## TaS2 (R-3m, #166), Ge_{S} defect (site 1 of 2), doped with 25% germanium
hybrid DFT (HSE06) results
density of states within about 0.4 eV of the Fermi level: 0.376 states/eV per atom

## La2Rh3AuGa4 (P-4m2, #115), V_{Ga} (q = 0) defect (site 1 of 3), simulation box of 30 atoms
DFT-PBEsol results
density of states within about 0.4 eV of the Fermi level: 0.606 states/eV per atom

## Hf2Ta3V2C7 (R3m)
r2SCAN+rVV10 results
density of states within about 0.4 eV of the Fermi level: 0.338 states/eV per atom

## Hf3Ir2Au3 (P-62m, #189)
HSEsol results
remark: doubtful
density of states within about 0.4 eV of the Fermi level: 0.366 states/eV per atom

## La3Ir2 (R-3, #148)
rev-vdW-DF2+U+SOC results
density of states within about 0.4 eV of the Fermi level: 0.785 states/eV per atom

## La2Rh3Au (R-3m), neutral Rh-on-La antisite, 24-atom cell
OFR2 results
density of states within about 0.4 eV of the Fermi level: 0.729 states/eV per atom

## HfPd2Si2 (I4/mmm, #139)
DFT (r2SCAN) results
density of states within about 0.4 eV of the Fermi level: 0.440 states/eV per atom

## Nb4MoS10 (R3m, #160), V_{S} (q = 0) defect (site 1 of 10), simulation box of 45 atoms
HSE06+D3(BJ) results
density of states within about 0.4 eV of the Fermi level: 0.437 states/eV per atom

## Nb6BiSb (Pm-3, #200)
DFT (r2SCAN) results
density of states within about 0.4 eV of the Fermi level: 0.586 states/eV per atom
energy of mixing from Nb3Bi and Nb3Sb in the Pm-3n structure: 3.033 meV/atom

## PtNb2Te6 (C2/m), Zr substituting for Nb, 1 in 10
hybrid DFT (HSE06) results
density of states within about 0.4 eV of the Fermi level: 0.228 states/eV per atom

## Sr2Rh4CuSb3 (C222)
DFT-PBEsol results
density of states within about 0.4 eV of the Fermi level: 0.611 states/eV per atom

## A15 Cr3Pt (Pm-3n), Mn substituting for Pt, 1 in 8
DFT-PBEsol results
density of states within about 0.4 eV of the Fermi level: 1.318 states/eV per atom